Compound & Symmetry & Theory & Mean polar phonon frequency [cm⁻¹] \\
\hline
Sr$_2$NiWO$_6$ & I4/m, No. 87 & derived from displacements and Berry phases for the dielectric response (r²SCAN+U) & 191 \\